Calculated properties

Crystal; Space group; Functional; ⟨d⟩ from the W site to its 4 NNs [angstrom]
Ta2W2CN3; Cm; DFT (PBEsol); 2.033
Bi2TiWO8; C2, #5; DFT (PBE); 1.868
Ag6GeWS8; Pm, #6; DFT (PBEsol); 2.217